Simulation summary

[transition-state theory on rev-vdW-DF2//r²SCAN+rVV10 (no better than guessing on published processes)] bare TiN(100) compared with a-Si₃N₄ terminated by 4.3 NH₂ and 4.3 NH groups per nm², initial uptake of (benzene)(1,3-cyclohexadiene)ruthenium after the inhibitor acetylacetone (enol) (100 Pa; a full layer wherever it stays), p_precursor = 10 Pa (remark: this method missed its lab check on sticking probabilities; first steps on ideal surfaces, not a film's selectivity; one patch of a glass that a learned potential made; the limits are for a further step that takes 1 s or no time; the slab has a lower form; this approach missed its lab check on selectivity; uptake on Si3N4 may be too low; uptake on TiN(100) may be too low): lower limit of log10 of the uptake rate on TiN(100) over that on Si3N4 (150 °C) = -49.1, lower limit of log10 of the uptake rate on TiN(100) over that on Si3N4 (250 °C) = -39.8, lower limit of log10 of the uptake rate on TiN(100) over that on Si3N4 (350 °C) = -33.5, upper limit of log10 of the uptake rate on TiN(100) over that on Si3N4 (150 °C) = -43.4, upper limit of log10 of the uptake rate on TiN(100) over that on Si3N4 (250 °C) = -32.3, upper limit of log10 of the uptake rate on TiN(100) over that on Si3N4 (350 °C) = -26.0